{"compound": "monoclinic MgAgSeSO6", "space_group": "Cm", "method": "rMS-RPBEl", "remark": "doubtful: the cell and its end members may not have kept one structure", "ΔE_mix vs. C2/m MgAgSe2O6 and C2/m MgAgS2O6 [meV per atom]": 27.16}
{"compound": "rhombohedral RbAlC2O6", "space_group": "R-3", "method": "DFT (r2SCAN)", "total (electronic + ionic) dielectric constant": 6}